Calculated properties

| Formula | Case | Theory | Remark | Result |
|---|---|---|---|---|
| amorphous 3:1:1 indium-gallium-zinc oxide | O atom (bonded to 1 In and 2 Ga at 1.88 to 2.17 Å), sample 5, generated by quenching, no defect introduced | HSE06 on r2SCAN geometries | such values missed their lab check; a learned potential made the glass | ¹⁷O quadrupole coupling constant (C_Q) 5.67 MHz |
| indium zinc oxide (amorphous, 5 In per 1 Zn) | O atom (bonded to 3 In; 3.81 Å from the defect) at two interstitial H from a split H2 (charge 0; as one H on metal and a hydroxyl; the metals nearest to either H are In at 1.8 Å, Zn at 2.3 Å, Zn at 2.4 Å, In at 2.8 Å and In at 2.8 Å) | DFT-r2SCAN | such values missed their lab check; a learned potential made the glass | ¹⁷O quadrupole coupling constant (C_Q) 5.47 MHz; η_Q 0.40 |
| amorphous In-Ga oxide (In:Ga = 2:1) | O atom (bonded to 4 In; 2.65 Å from the defect) at an O vacancy with one H 4.3 Å away (charge -1; as H on metal; the missing O was bonded to 2 In and 1 Ga; the metals nearest to the vacant site are In at 1.8 Å, In at 2.0 Å, In at 2.2 Å, In at 2.3 Å and In at 3.8 Å) | DFT-r2SCAN | such values missed their lab check; a learned potential made the glass; it may ionize in a larger cell; metals trap two of the electrons, and in HSE06 such forms are almost never as stable as charge +1 | ¹⁷O quadrupole coupling constant (C_Q) -2.89 MHz; η_Q 0.88 |
| gallium zinc oxide (amorphous, 1 Ga per 5 Zn) | O atom (bonded to 1 Ga and 3 Zn; 3.40 Å from the defect) at an O vacancy holding one H (charge -1; as H on metal; the missing O was bonded to 1 Ga and 3 Zn; nearest metals Ga at 1.7 Å, Zn at 1.8 Å, Zn at 2.3 Å, Zn at 2.6 Å and Zn at 3.1 Å) | HSE06 on r2SCAN geometries | such values missed their lab check; a learned potential made the glass; it may ionize in a larger cell; metals trap two of the electrons, and in HSE06 such forms are almost never as stable as charge +1 | ¹⁷O quadrupole coupling constant (C_Q) 2.98 MHz |
| amorphous 2:1:2 indium-gallium-zinc oxide | O atom (bonded to 1 In, 1 Ga and 2 Zn; 3.75 Å from the defect) at an O vacancy (charge 0; the missing O was bonded to 2 In and 1 Zn; nearest metals In at 1.7 Å, In at 1.9 Å, Zn at 2.0 Å, Zn at 2.9 Å and Ga at 3.6 Å) | LAK on r2SCAN geometries | such values missed their lab check; a learned potential made the glass | ¹⁷O quadrupole coupling constant (C_Q) -1.23 MHz |
| amorphous 4:1:1 indium-gallium-zinc oxide | O atom (bonded to 5 In at 2.19 to 2.46 Å), sample 6, generated by quenching, no defect introduced | HSE06 on r2SCAN geometries | such values missed their lab check; a learned potential made the glass | ¹⁷O quadrupole coupling constant (C_Q) 1.31 MHz |
| gallium zinc oxide (amorphous, 5 Ga per 1 Zn) | O atom (bonded to 2 Ga and 1 Zn; 3.38 Å from the defect) at interstitial H (charge +1; as a hydroxyl; nearest metals Ga at 2.3 Å, Ga at 2.4 Å, Ga at 2.7 Å, Ga at 2.9 Å and Ga at 3.0 Å) | DFT-r2SCAN | such values missed their lab check; a learned potential made the glass; the sign means little, as η is near 1 | ¹⁷O quadrupole coupling constant (C_Q) -4.75 MHz; η_Q 0.93 |
| amorphous Ga-Zn oxide (Ga:Zn = 1:2) | O atom (bonded to 1 Ga and 3 Zn; to 1 Ga and 2 Zn without the defect; 3.74 Å from the defect) at interstitial H (charge +1; as a hydroxyl; nearest metals Ga at 2.4 Å, Zn at 2.5 Å, Zn at 2.6 Å, Zn at 2.8 Å and Ga at 2.9 Å) | HSE06 on r2SCAN geometries | such values missed their lab check; a learned potential made the glass; includes a lasting rearrangement of the glass | ¹⁷O quadrupole coupling constant (C_Q) -3.02 MHz |
| indium gallium oxide (amorphous, 3 In per 1 Ga) | O atom (bonded to 3 In; 3.74 Å from the defect) at interstitial H (charge +1; as a hydroxyl; nearest metals Ga at 2.5 Å, In at 2.6 Å, In at 2.9 Å, In at 3.0 Å and In at 3.1 Å) | HSE06 on r2SCAN geometries | such values missed their lab check; a learned potential made the glass | ¹⁷O quadrupole coupling constant (C_Q) 5.04 MHz |
| amorphous 5:1:3 indium-gallium-zinc oxide | O atom (bonded to 1 Ga and 2 Zn; 2.57 Å from the defect) at an O vacancy holding two H (charge 0; as two H on metals; the missing O was bonded to 2 In and 2 Zn; nearest metals In at 2.1 Å, Zn at 2.3 Å, In at 2.4 Å, Zn at 2.6 Å and Zn at 3.7 Å) | DFT-r2SCAN | such values missed their lab check; a learned potential made the glass | ¹⁷O quadrupole coupling constant (C_Q) 5.24 MHz; η_Q 0.41 |
| amorphous In-Ga-Zn oxide (In:Ga:Zn = 2:3:1) | O atom (bonded to 2 In and 1 Ga at 1.84 to 2.25 Å), defect-free, quenched sample 6 | HSE06 on r2SCAN geometries | such values missed their lab check; a learned potential made the glass | ¹⁷O quadrupole coupling constant (C_Q) 4.68 MHz |
| amorphous 3:2:1 indium-gallium-zinc oxide | O atom (bonded to 3 In and 2 Zn; 3.63 Å from the defect) at interstitial H (charge +1; as a hydroxyl; nearest metals Ga at 2.3 Å, Zn at 2.5 Å, Ga at 2.7 Å, In at 2.7 Å and Ga at 3.0 Å) | LAK on r2SCAN geometries | such values missed their lab check; a learned potential made the glass | ¹⁷O quadrupole coupling constant (C_Q) 1.22 MHz |
| amorphous 2:1:3 indium-gallium-zinc oxide | O atom (bonded to 3 In and 1 Zn; 2.61 Å from the defect) at an O vacancy holding two H (charge 0; as two H on metals; the missing O was bonded to 4 In; nearest metals In at 2.2 Å, In at 2.3 Å, In at 2.4 Å, In at 2.8 Å and Zn at 3.0 Å) | HSE06 on r2SCAN geometries | such values missed their lab check; a learned potential made the glass; the sign means little, as η is near 1 | ¹⁷O quadrupole coupling constant (C_Q) -2.23 MHz |
| amorphous In-Zn oxide (In:Zn = 1:2) | O atom (bonded to 1 In and 3 Zn at 1.96 to 2.23 Å) (the lower in coupling of 2 such), defect-free, quenched sample 4 | DFT-r2SCAN | such values missed their lab check; a learned potential made the glass; the sign means little, as η is near 1 | ¹⁷O quadrupole coupling constant (C_Q) 2.25 MHz; η_Q 0.90 |
| amorphous In-Ga oxide (In:Ga = 1:1) | O atom (bonded to 2 In and 1 Ga at 1.93 to 2.11 Å), defect-free, quenched sample 7 | DFT-r2SCAN | such values missed their lab check; a learned potential made the glass | ¹⁷O quadrupole coupling constant (C_Q) 5.06 MHz; η_Q 0.53 |
| gallium zinc oxide (amorphous, 1 Ga per 1 Zn) | O atom (bonded to 2 Ga and 1 Zn at 1.87 to 1.99 Å), sample 6, generated by quenching, no defect introduced | HSE06 on r2SCAN geometries | such values missed their lab check; a learned potential made the glass | ¹⁷O quadrupole coupling constant (C_Q) 6.11 MHz |
| amorphous 1:4:1 indium-gallium-zinc oxide | O atom (bonded to 1 In and 2 Ga at 1.85 to 2.14 Å), sample 5, generated by quenching, no defect introduced | HSE06 on r2SCAN geometries | such values missed their lab check; a learned potential made the glass | ¹⁷O quadrupole coupling constant (C_Q) 5.94 MHz |
| indium zinc oxide (amorphous, 2 In per 1 Zn) | O atom (bonded to 3 In and 2 Zn; to 3 In and 1 Zn without the defect; 2.79 Å from the defect) at an O vacancy holding one H (charge +1; as H on metal; the missing O was bonded to 2 In and 2 Zn; nearest metals Zn at 2.2 Å, Zn at 2.3 Å, In at 2.3 Å, In at 2.6 Å and In at 3.0 Å) | DFT-r2SCAN | such values missed their lab check; a learned potential made the glass | ¹⁷O quadrupole coupling constant (C_Q) -1.36 MHz; η_Q 0.63 |
| indium zinc oxide (amorphous, 1 In per 5 Zn) | O atom (bonded to 4 Zn; 3.11 Å from the defect) at interstitial H (charge -1; as a hydroxyl; nearest metals Zn at 2.4 Å, Zn at 2.5 Å, Zn at 2.7 Å, Zn at 2.8 Å and Zn at 2.8 Å) | LAK on r2SCAN geometries | such values missed their lab check; a learned potential made the glass; it may ionize in a larger cell; metals trap two of the electrons, and in HSE06 such forms are almost never as stable as charge +1 | ¹⁷O quadrupole coupling constant (C_Q) -2.46 MHz |
| amorphous In-Ga oxide (In:Ga = 1:5) | O atom (bonded to 1 In and 2 Ga; 3.67 Å from the defect) at an O vacancy holding two H (charge +2; as one H on metal and a hydroxyl; the missing O was bonded to 3 Ga; nearest metals Ga at 1.9 Å, Ga at 2.2 Å, Ga at 2.3 Å, In at 3.5 Å and Ga at 3.7 Å) | DFT-r2SCAN | such values missed their lab check; a learned potential made the glass | ¹⁷O quadrupole coupling constant (C_Q) 5.34 MHz; η_Q 0.23 |
| amorphous 1:1:2 indium-gallium-zinc oxide | O atom (bonded to 2 In and 2 Zn at 2.06 to 2.33 Å), sample 7, generated by quenching, no defect introduced | DFT-r2SCAN | such values missed their lab check; a learned potential made the glass | ¹⁷O quadrupole coupling constant (C_Q) -2.21 MHz; η_Q 0.71 |
| amorphous In-Ga oxide (In:Ga = 1:2) | O atom (bonded to 1 In and 3 Ga; 3.03 Å from the defect) at interstitial H (charge +1; as a hydroxyl; nearest metals Ga at 2.5 Å, In at 2.9 Å, In at 2.9 Å, Ga at 3.0 Å and Ga at 3.2 Å) | DFT-r2SCAN | such values missed their lab check; a learned potential made the glass; the structure isn't a minimum in HSE06 | ¹⁷O quadrupole coupling constant (C_Q) -1.62 MHz; η_Q 0.73 |
| amorphous 10:1:1 indium-gallium-zinc oxide | O atom (bonded to 3 In; 3.15 Å from the defect) at an O vacancy (charge +2; the missing O was bonded to 4 In; nearest metals In at 2.2 Å, In at 2.4 Å, In at 2.7 Å, In at 2.8 Å and In at 3.5 Å) | DFT-r2SCAN | such values missed their lab check; a learned potential made the glass | ¹⁷O quadrupole coupling constant (C_Q) 4.92 MHz; η_Q 0.28 |
| amorphous Ga2O3 | O atom (bonded to 3 Ga at 1.80 to 2.13 Å), defect-free, quenched sample 8 | HSE06 on r2SCAN geometries | such values missed their lab check; a learned potential made the glass; the sign means little, as η is near 1 | ¹⁷O quadrupole coupling constant (C_Q) 5.34 MHz |
| a-InGaZnO4 at a low density of 4.75 g/cm³ | O atom (bonded to 1 In, 1 Ga and 2 Zn; 2.64 Å from the defect) at an O vacancy holding one H (charge -1; as H on metal; the missing O was bonded to 2 In, 1 Ga and 1 Zn; nearest metals In at 1.7 Å, Ga at 2.0 Å, In at 2.4 Å, Zn at 2.7 Å and Zn at 3.4 Å) | DFT-r2SCAN | such values missed their lab check; a learned potential made the glass; it may ionize in a larger cell; metals trap two of the electrons, and in HSE06 such forms are almost never as stable as charge +1 | ¹⁷O quadrupole coupling constant (C_Q) -2.79 MHz; η_Q 0.56 |
| amorphous Ga-Zn oxide (Ga:Zn = 2:1) | O atom (bonded to 2 Ga and 1 Zn; 2.69 Å from the defect) at an O vacancy (charge 0; the missing O was bonded to 2 Ga and 1 Zn; nearest metals Ga at 1.4 Å, Zn at 1.7 Å, Ga at 1.8 Å, Zn at 3.3 Å and Ga at 3.5 Å) | DFT-r2SCAN | such values missed their lab check; a learned potential made the glass | ¹⁷O quadrupole coupling constant (C_Q) 5.06 MHz; η_Q 0.36 |
| amorphous In-Ga-Zn oxide (In:Ga:Zn = 1:3:2) | O atom (bonded to 2 In and 1 Ga; 2.37 Å from the defect) at interstitial H (charge +1; as a hydroxyl; nearest metals Ga at 2.4 Å, In at 2.6 Å, Ga at 2.7 Å, Zn at 2.9 Å and Ga at 3.2 Å) | HSE06 on r2SCAN geometries | such values missed their lab check; a learned potential made the glass | ¹⁷O quadrupole coupling constant (C_Q) 3.86 MHz |
| amorphous 5:1:6 indium-gallium-zinc oxide | O atom (bonded to 1 Ga and 2 Zn; 3.08 Å from the defect) at interstitial H (charge +1; as a hydroxyl; nearest metals Zn at 2.4 Å, Ga at 2.5 Å, In at 2.7 Å, In at 2.7 Å and In at 3.0 Å) | LAK on r2SCAN geometries | such values missed their lab check; a learned potential made the glass; includes a lasting rearrangement of the glass | ¹⁷O quadrupole coupling constant (C_Q) 4.27 MHz |
| amorphous 1:2:1 indium-gallium-zinc oxide | O atom (bonded to 1 In and 3 Ga; 3.25 Å from the defect) at an O vacancy with one H 3.5 Å away (charge -1; as H on metal; the missing O was bonded to 1 In and 2 Ga; the metals nearest to the vacant site are In at 1.5 Å, Ga at 1.7 Å, In at 2.6 Å, Ga at 2.9 Å and Ga at 3.2 Å) | LAK on r2SCAN geometries | such values missed their lab check; a learned potential made the glass; metals trap two of the electrons, and in HSE06 such forms are almost never as stable as charge +1 | ¹⁷O quadrupole coupling constant (C_Q) 2.87 MHz |
| indium zinc oxide (amorphous, 1 In per 1 Zn) | O atom (bonded to 3 In and 1 Zn at 2.06 to 2.30 Å), sample 6, generated by quenching, no defect introduced | DFT-r2SCAN | such values missed their lab check; a learned potential made the glass | ¹⁷O quadrupole coupling constant (C_Q) -1.86 MHz; η_Q 0.56 |